DFT results

According to r²SCAN, 6H-RuBaO3 has an rms displacement of Ba along c at 298 K of 0.087 angstrom, a root-mean-square displacement of barium perpendicular to the c axis at 298 K of 0.079 angstrom, an rms displacement of Ru along c at 298 K of 0.056 angstrom, a root-mean-square displacement of ruthenium perpendicular to the c axis at 298 K of 0.056 angstrom, an rms displacement of O along c at 298 K of 0.099 angstrom and a root-mean-square displacement of oxygen perpendicular to the c axis at 298 K of 0.096 angstrom.